Simulation summary

ordered Mg<sub>0.125</sub>Zn<sub>0.875</sub>O (#156), hole carriers by r2SCAN + spin-orbit coupling => Seebeck coefficient at 900 K (doping 1e+18 per cm³) 804 μV/K, Seebeck coefficient at 900 K (doping 1e+19 per cm³) 607 μV/K, Seebeck coefficient at 900 K (doping 1e+20 per cm³) 409 μV/K, Seebeck coefficient at 900 K (doping 1e+21 per cm³) 219 μV/K
ordered Mg<sub>0.75</sub>Zn<sub>0.25</sub>O (#65), hole carriers by r2SCAN + spin-orbit coupling => Seebeck coefficient at 900 K (doping 1e+18 per cm³) 928 μV/K, Seebeck coefficient at 900 K (doping 1e+19 per cm³) 729 μV/K, Seebeck coefficient at 900 K (doping 1e+20 per cm³) 531 μV/K, Seebeck coefficient at 900 K (doping 1e+21 per cm³) 332 μV/K
γ-MoC (#187), hole carriers by r2SCAN + spin-orbit coupling (remark: The undoped crystal's own electrons and holes change the coefficient by 10 μV/K or more up to 10²¹ per cm³ at 300 K, up to 10²¹ at 600 K and up to 10²¹ at 900 K, and the second set's often at heavier doping and lower temperature too. Those values hang on the overlap, and on giving electrons and holes the same relaxation time. r2SCAN can close a real gap. HSE06 gives these bands no gap) => Seebeck coefficient at 900 K (doping 1e+18 per cm³) 17 μV/K, Seebeck coefficient at 900 K (doping 1e+19 per cm³) 17 μV/K, Seebeck coefficient at 900 K (doping 1e+20 per cm³) 17 μV/K, Seebeck coefficient at 900 K (doping 1e+21 per cm³) 18 μV/K
Ca2CrN3 (P-1), holes by r2SCAN + spin-orbit coupling (remark: The undoped crystal's own electrons and holes change the coefficient by 10 μV/K or more up to 10¹⁹ per cm³ at 900 K, and the second set's often at heavier doping and lower temperature too. Those values, of which some even have their sign reversed, hang on the gap, and on giving electrons and holes the same relaxation time. r2SCAN usually makes a gap too narrow. HSE06 gives these bands a gap of 2.04 eV) => Seebeck coefficient at 900 K (doping 1e+18 per cm³) -161 μV/K, Seebeck coefficient at 900 K (doping 1e+19 per cm³) 482 μV/K, Seebeck coefficient at 900 K (doping 1e+20 per cm³) 390 μV/K, Seebeck coefficient at 900 K (doping 1e+21 per cm³) 189 μV/K
BaSr<sub>5</sub>O<sub>6</sub> (#12), hole carriers by r2SCAN + spin-orbit coupling => Seebeck coefficient at 900 K (doping 1e+18 per cm³) 833 μV/K, Seebeck coefficient at 900 K (doping 1e+19 per cm³) 635 μV/K, Seebeck coefficient at 900 K (doping 1e+20 per cm³) 436 μV/K, Seebeck coefficient at 900 K (doping 1e+21 per cm³) 241 μV/K
BiTiNbO<sub>6</sub> (#1), hole carriers by HSE06 + spin-orbit coupling => Seebeck coefficient at 900 K (doping 1e+18 per cm³) 759 μV/K, Seebeck coefficient at 900 K (doping 1e+19 per cm³) 560 μV/K, Seebeck coefficient at 900 K (doping 1e+20 per cm³) 362 μV/K, Seebeck coefficient at 900 K (doping 1e+21 per cm³) 162 μV/K
PtS<sub>2</sub> (#166), electrons in the conduction band by HSE06 + spin-orbit coupling => Seebeck coefficient at 900 K (doping 1e+18 per cm³) -763 μV/K, Seebeck coefficient at 900 K (doping 1e+19 per cm³) -566 μV/K, Seebeck coefficient at 900 K (doping 1e+20 per cm³) -369 μV/K, Seebeck coefficient at 900 K (doping 1e+21 per cm³) -179 μV/K
CuIn<sub>2</sub>AsTe<sub>2</sub> (#119), hole carriers by r2SCAN + spin-orbit coupling (remark: The undoped crystal's own electrons and holes change the coefficient by 10 μV/K or more up to 10¹⁹ per cm³ at 300 K, up to 10¹⁹ at 600 K and up to 10²⁰ at 900 K, and the second set's often at heavier doping and lower temperature too. Those values, of which some even have their sign reversed, hang on the gap, and on giving electrons and holes the same relaxation time. r2SCAN usually makes a gap too narrow. HSE06 gives these bands a gap of 0.44 eV) => Seebeck coefficient at 900 K (doping 1e+18 per cm³) -79 μV/K, Seebeck coefficient at 900 K (doping 1e+19 per cm³) 22 μV/K, Seebeck coefficient at 900 K (doping 1e+20 per cm³) 215 μV/K, Seebeck coefficient at 900 K (doping 1e+21 per cm³) 108 μV/K
Ca<sub>2</sub>Zn<sub>2</sub>As<sub>3</sub> (#12), hole carriers by r2SCAN + spin-orbit coupling (remark: The undoped crystal's own electrons and holes change the coefficient by 10 μV/K or more up to 10¹⁸ per cm³ at 600 K and up to 10¹⁹ at 900 K, and the second set's often at heavier doping and lower temperature too. Those values hang on the gap, and on giving electrons and holes the same relaxation time. r2SCAN usually makes a gap too narrow. HSE06 gives these bands a gap of 0.80 eV) => Seebeck coefficient at 900 K (doping 1e+18 per cm³) 93 μV/K, Seebeck coefficient at 900 K (doping 1e+19 per cm³) 271 μV/K, Seebeck coefficient at 900 K (doping 1e+20 per cm³) 199 μV/K, Seebeck coefficient at 900 K (doping 1e+21 per cm³) 46 μV/K
PdP2O6 (Pmna), electrons by r2SCAN + spin-orbit coupling (remark: The electrons are so heavy that they may hop rather than move in bands, which the calculation assumes) => Seebeck coefficient at 900 K (doping 1e+18 per cm³) -812 μV/K, Seebeck coefficient at 900 K (doping 1e+19 per cm³) -613 μV/K, Seebeck coefficient at 900 K (doping 1e+20 per cm³) -415 μV/K, Seebeck coefficient at 900 K (doping 1e+21 per cm³) -213 μV/K
YAl<sub>3</sub>C<sub>3</sub> (#194), electrons in the conduction band by r2SCAN + spin-orbit coupling (remark: The undoped crystal's own electrons and holes change the coefficient by 10 μV/K or more up to 10¹⁸ per cm³ at 300 K, up to 10¹⁹ at 600 K and up to 10²⁰ at 900 K, and the second set's often at heavier doping and lower temperature too. Those values hang on the gap, and on giving electrons and holes the same relaxation time. r2SCAN usually makes a gap too narrow. HSE06 gives these bands a gap of 0.60 eV) => Seebeck coefficient at 900 K (doping 1e+18 per cm³) -97 μV/K, Seebeck coefficient at 900 K (doping 1e+19 per cm³) -146 μV/K, Seebeck coefficient at 900 K (doping 1e+20 per cm³) -219 μV/K, Seebeck coefficient at 900 K (doping 1e+21 per cm³) -87 μV/K
KNdTe<sub>2</sub> (#166), hole carriers by HSE06 => Seebeck coefficient at 900 K (doping 1e+18 per cm³) 650 μV/K, Seebeck coefficient at 900 K (doping 1e+19 per cm³) 452 μV/K, Seebeck coefficient at 900 K (doping 1e+20 per cm³) 260 μV/K, Seebeck coefficient at 900 K (doping 1e+21 per cm³) 106 μV/K
MgZn<sub>2</sub>WN<sub>4</sub> (#121), hole carriers by r2SCAN + spin-orbit coupling => Seebeck coefficient at 900 K (doping 1e+18 per cm³) 805 μV/K, Seebeck coefficient at 900 K (doping 1e+19 per cm³) 607 μV/K, Seebeck coefficient at 900 K (doping 1e+20 per cm³) 412 μV/K, Seebeck coefficient at 900 K (doping 1e+21 per cm³) 231 μV/K
La<sub>2</sub>Ti<sub>3</sub>O<sub>9</sub> (#2), hole carriers by HSE06 + spin-orbit coupling => Seebeck coefficient at 900 K (doping 1e+18 per cm³) 796 μV/K, Seebeck coefficient at 900 K (doping 1e+19 per cm³) 598 μV/K, Seebeck coefficient at 900 K (doping 1e+20 per cm³) 400 μV/K, Seebeck coefficient at 900 K (doping 1e+21 per cm³) 205 μV/K
tetragonal Rb<sub>2</sub>KScF<sub>6</sub>, electrons in the conduction band by HSE06 + spin-orbit coupling => Seebeck coefficient at 900 K (doping 1e+18 per cm³) -578 μV/K, Seebeck coefficient at 900 K (doping 1e+19 per cm³) -382 μV/K, Seebeck coefficient at 900 K (doping 1e+20 per cm³) -203 μV/K
Mg<sub>2</sub>ZnSeS<sub>2</sub> (#36), hole carriers by HSE06 + spin-orbit coupling => Seebeck coefficient at 900 K (doping 1e+18 per cm³) 756 μV/K, Seebeck coefficient at 900 K (doping 1e+19 per cm³) 557 μV/K, Seebeck coefficient at 900 K (doping 1e+20 per cm³) 361 μV/K, Seebeck coefficient at 900 K (doping 1e+21 per cm³) 181 μV/K
GeRuSe (#31), hole carriers by HSE06 + spin-orbit coupling => Seebeck coefficient at 900 K (doping 1e+18 per cm³) 685 μV/K, Seebeck coefficient at 900 K (doping 1e+19 per cm³) 611 μV/K, Seebeck coefficient at 900 K (doping 1e+20 per cm³) 415 μV/K, Seebeck coefficient at 900 K (doping 1e+21 per cm³) 227 μV/K
Hg(NO<sub>3</sub>)(OH) (#14), electrons in the conduction band by r2SCAN + spin-orbit coupling => Seebeck coefficient at 900 K (doping 1e+18 per cm³) -590 μV/K, Seebeck coefficient at 900 K (doping 1e+19 per cm³) -392 μV/K, Seebeck coefficient at 900 K (doping 1e+20 per cm³) -204 μV/K, Seebeck coefficient at 900 K (doping 1e+21 per cm³) -61 μV/K
SrBiGaO<sub>5</sub> (#15), electrons in the conduction band by HSE06 + spin-orbit coupling => Seebeck coefficient at 900 K (doping 1e+18 per cm³) -514 μV/K, Seebeck coefficient at 900 K (doping 1e+19 per cm³) -318 μV/K, Seebeck coefficient at 900 K (doping 1e+20 per cm³) -142 μV/K
K<sub>2</sub>PtAs<sub>2</sub> (#63), hole carriers by HSE06 + spin-orbit coupling => Seebeck coefficient at 900 K (doping 1e+18 per cm³) 112 μV/K, Seebeck coefficient at 900 K (doping 1e+19 per cm³) 441 μV/K, Seebeck coefficient at 900 K (doping 1e+20 per cm³) 288 μV/K, Seebeck coefficient at 900 K (doping 1e+21 per cm³) 75 μV/K
ordered Cd<sub>0.5</sub>Zn<sub>0.5</sub>S (#115), hole carriers by r2SCAN + spin-orbit coupling => Seebeck coefficient at 900 K (doping 1e+18 per cm³) 732 μV/K, Seebeck coefficient at 900 K (doping 1e+19 per cm³) 534 μV/K, Seebeck coefficient at 900 K (doping 1e+20 per cm³) 340 μV/K, Seebeck coefficient at 900 K (doping 1e+21 per cm³) 168 μV/K
C<sub>4</sub>H<sub>14</sub>CdCl<sub>4</sub>N<sub>2</sub> (#14), hole carriers by r2SCAN + spin-orbit coupling => Seebeck coefficient at 900 K (doping 1e+18 per cm³) 781 μV/K, Seebeck coefficient at 900 K (doping 1e+19 per cm³) 582 μV/K, Seebeck coefficient at 900 K (doping 1e+20 per cm³) 384 μV/K, Seebeck coefficient at 900 K (doping 1e+21 per cm³) 181 μV/K
Ca<sub>2</sub>Pd<sub>3</sub>O<sub>8</sub> (#166), electrons in the conduction band by r2SCAN + spin-orbit coupling (remark: The undoped crystal's own electrons and holes change the coefficient by 10 μV/K or more up to 10¹⁸ per cm³ at 900 K, and the second set's often at heavier doping and lower temperature too. Those values hang on the gap, and on giving electrons and holes the same relaxation time. r2SCAN usually makes a gap too narrow. HSE06 gives these bands a gap of 2.78 eV) => Seebeck coefficient at 900 K (doping 1e+18 per cm³) -649 μV/K, Seebeck coefficient at 900 K (doping 1e+19 per cm³) -587 μV/K, Seebeck coefficient at 900 K (doping 1e+20 per cm³) -392 μV/K, Seebeck coefficient at 900 K (doping 1e+21 per cm³) -192 μV/K
Hf<sub>2</sub>ON<sub>2</sub> (#139), electrons in the conduction band by r2SCAN + spin-orbit coupling => Seebeck coefficient at 900 K (doping 1e+18 per cm³) -600 μV/K, Seebeck coefficient at 900 K (doping 1e+19 per cm³) -402 μV/K, Seebeck coefficient at 900 K (doping 1e+20 per cm³) -205 μV/K, Seebeck coefficient at 900 K (doping 1e+21 per cm³) -44 μV/K